First-principles data

Within r2SCAN+rVV10, GeSc2Te4 (No. 119) is found to have a ΔE (vs. R3m phase) of 46.90 meV per atom. SrBi2S4 (Cmcm) was studied in r2SCAN+D3(BJ), where its ΔE (vs. R3m phase) equals -241.5 meV per atom. wurtzite GeC was studied in GAM, where its ΔE (vs. R3m phase) equals 4.48 meV per atom. 6H-SiC (initial space group P63mc, form 2) was studied in r2SCAN, where its ΔE (vs. R3m phase) equals -0.72 meV per atom. Within GFN1-xTB (tight binding), zinc blende InN is found to have a ΔE (vs. R3m phase) of -3.56 meV per atom. wurtzite HgS (No. 186) was studied in r2SCAN, where its ΔE (vs. R3m phase) equals -0.04 meV per atom. AgBiTe2 (No. 123) was studied in LDA (remark: doubtful: it includes the strain energy of another functional's geometry), where its ΔE (vs. R3m phase) equals -85.58 meV per atom. CaInI3 (Cmcm) was studied in vdW-DF3-opt1, where its ΔE (vs. R3m phase) equals -103.1 meV per atom. BSe (No. 225) was studied in RPA@r2SCAN, where its ΔE (vs. R3m phase) equals 1173 meV per atom. Within RPA@r2SCAN, WO2 (No. 141) is found to have a ΔE (vs. R3m phase) of 151.6 meV per atom. HgSbAs (C2/m) was studied in TM (remark: doubtful: it includes the strain energy of another functional's geometry), where its ΔE (vs. R3m phase) equals 10.34 meV per atom. Within SCAN, Ba2PtCu (Amm2) (remark: doubtful: it includes the strain energy of another functional's geometry) is found to have a ΔE (vs. R3m phase) of 25.62 meV per atom. rock salt SnC was studied in TM (remark: doubtful: it includes the strain energy of another functional's geometry), where its ΔE (vs. R3m phase) equals 364.9 meV per atom.